Calculated properties

According to r2SCAN molecular dynamics, the recoil ejection of ZrBr2 from the surface of originally bare monoclinic ZrO2(-111) on which O has been replaced by 2 Br at 5.3 per nm² (outward normal recoil direction for the entire ZrBr2 unit, held by 2 Zr-O and 2 Zr-Br bonds to the surface, Zr 1.93 Å below the uppermost atom, 1.33 nm² slab at 0 K) (remark: not checked against measurements) has an outward kinetic energy left to the fragment of 1 Zr, 3 Br and 1 O once it has escaped (estimated after a recoil of 12.7 eV) of 1.08 eV and an outward kinetic energy left to the fragment of 1 Zr, 3 Br and 1 O once it has escaped (estimated after a recoil of 15.57 eV) of 3.78 eV.